Within DD-PBE0 on HSE06 geometries, N on O's site next to N on O's site in alpha-quartz GeO2 (P3121) (charge +1, spin 1/2, about C1 symmetry, nucleus: Ge with 3 O at 1.72 to 1.75 Å and 1 N at 1.96 Å, 3.04 Å from the atom with the most spin) is found to have a ⁷³Ge quadrupolar coupling constant of -32.2 MHz and a net unpaired spin inside the atomic Voronoi polyhedron of 0.008 electrons.